Calculated properties

## rhombohedral Fe$_{4}$Si (No. 166)
r2SCAN results
formation energy: -0.19 eV per atom

## triclinic W$_{14}$Os$_{3}$Ir$_{15}$ (No. 1)
r2SCAN results
formation energy: -0.29 eV per atom